Computed values

the study of a defect in HSE06 (with r2SCAN+rVV10's lattice and size correction) run on orthorhombic CuGaTeSe (I212121), Bi_Se defect finished: donor ionisation energy EC − ED calculated with HSE06 = 1.14 eV, EA − E_VBM of the defect (HSE06) = 0.69 eV, HSE06 depth of the defect's deepest level from the nearer band edge = 0.60 eV